Simulation summary

PBEsol+DMFT predicts that TiHf2SiO8 in I-4m2 (external pressure of 9 GPa) has a largest lasting moment of a d shell in the paramagnet of 0.000 μB and a largest instantaneous moment of a d shell of 1.221 μB.